{"formula": "tetragonal Pb3Zr2O7", "sg": "I4/mmm", "xc": "PBEsol", "CBM effective mass [m_e]": 0.40}
{"formula": "monoclinic Ag2Cu3Al3", "sg": "C2/m", "xc": "PBEsol", "V/N [Å^3/atom]": 14.1}
{"formula": "trigonal KAgCl2", "sg": "P-3m1", "case": "on the lattice of RbAgCl2", "xc": "r2SCAN", "nearest-neighbor distance averaged over all atoms [angstrom]": 2.947, "average K-site bond length (8 nearest neighbors) [angstrom]": 3.294}
{"formula": "orthorhombic PdIn3", "sg": "Immm", "xc": "LDA", "remark": "doubtful", "Fermi-surface average of vF [10⁵ m/s]": 9.712}
{"formula": "monoclinic Ga3PAs2", "sg": "Cc", "xc": "PET-OMat-S (machine-learned potential)", "E_f [eV/atom]": -0.36}
{"formula": "orthorhombic Ta2VRu3Si3", "sg": "Amm2", "case": "on the lattice of Zr2VRu3Si3", "xc": "SCAN", "average DOS within approximately ±0.2 eV of the Fermi level [states/eV per atom]": 0.654, "electron spin polarization in an energy window around EF [%]": 22.66, "maximum spin magnetic moment on a single atom [μ_B]": 1.784}
{"formula": "hexagonal RuMoCN", "sg": "P-6m2", "xc": "PET-OMat-S (machine-learned potential)", "E_f [eV/atom]": 0.24}
{"formula": "Pb2TiSnO6", "sg": "Pmm2", "xc": "PBE", "CBM effective mass [m_e]": 0.59}
{"formula": "HfNb2ZrSi4", "sg": "Pmmm", "case": "at 10 GPa", "xc": "PET-MAD-S 1.6 (machine-learned potential)", "V/N [Å^3/atom]": 15.6}
{"formula": "hexagonal TaSnS2", "sg": "P6_3/mmc", "xc": "TPSS", "remark": "doubtful: it includes the strain energy of another functional's geometry", "E_f [eV/atom]": -0.87}
{"formula": "VSnSe4", "case": "2D sheet, +2% uniaxial strain in its plane, at right angles to a shortest lattice vector, other dimensions held", "xc": "PBE", "vacuum work function [eV]": 5.43}
{"formula": "PdNi2", "sg": "Immm", "case": "spins alternating (110) planes", "xc": "PBE", "net magnetization [Bohr magnetons per atom]": 0.00}
{"formula": "hexagonal TiAl", "sg": "P-6m2", "xc": "LDA", "net magnetization [Bohr magnetons per atom]": 0.00}
{"formula": "tetragonal CuAuRe2O8", "sg": "I-4", "xc": "revPBE", "remark": "doubtful: it includes the strain energy of another functional's geometry", "E_f [eV/atom]": -0.90}
{"formula": "orthorhombic PtTiSi2", "sg": "Pmn2_1", "xc": "LDA (VWN)", "average DOS within approximately ±0.2 eV of the Fermi level [states/eV per atom]": 0.361}
{"formula": "MgHgZn2S4", "sg": "P3m1", "case": "-1.2% biaxial strain in the (0001) plane", "xc": "GLLB-SC", "computed minimum direct band gap [eV]": 1.974}